{"compound": "Zr3N2O3", "space_group": "#36", "system": "+1.5% biaxial strain in the (001) plane", "method": "MACE-MPA-0 (machine-learned potential)", "strain energy [meV per atom]": 6.335, "average in-plane normal stress (+ tensile, − compressive) [GPa]": 4.486}
{"compound": "rhombohedral Al4C3", "space_group": "R-3m", "system": "+1.5% biaxial strain in the (0001) plane", "method": "DFT (PBE)", "strain energy [meV per atom]": 6.534, "average in-plane normal stress (+ tensile, − compressive) [GPa]": 5.850}
{"compound": "TaO2F (tantalum dioxyfluoride)", "space_group": "#131", "system": "-3% biaxial strain in the (001) plane", "method": "PET-OMat-S (machine-learned potential)", "strain energy [meV per atom]": 45.17, "average in-plane normal stress (+ tensile, − compressive) [GPa]": -16.95}
{"compound": "AlInGa4As6", "space_group": "#8", "system": "+1.2% biaxial strain in the (001) plane", "method": "MACE-MPA-0 (machine-learned potential)", "strain energy [meV per atom]": 2.823, "average in-plane normal stress (+ tensile, − compressive) [GPa]": 1.506}
{"compound": "W2S3Se", "system": "2D form, +1% uniaxial strain along a shortest lattice vector", "method": "GFN1-xTB (tight binding)", "strain energy [meV per atom]": 1.016, "uniaxial stress (tension positive) [N/m]": 1.065}
{"compound": "Sn2Si3Ge5", "space_group": "#44", "system": "-1.5% uniaxial strain along [010]", "method": "DFT (PBEsol)", "strain energy [meV per atom]": 2.109, "uniaxial stress (tension positive) [GPa]": -1.837}
{"compound": "CsRbFe4As4", "space_group": "#65", "system": "-3.6% biaxial strain in the (100) plane", "method": "DFT-LDA", "remark": "doubtful: it includes the strain energy of another functional's geometry", "strain energy [meV per atom]": -12.92}
{"compound": "Rb3Na2Br5", "space_group": "I4/mmm", "system": "+3% biaxial strain in the (001) plane", "method": "PET-MAD-S 1.6+D3(BJ) (machine-learned potential)", "strain energy [meV per atom]": 7.594, "average in-plane normal stress (+ tensile, − compressive) [GPa]": 1.060}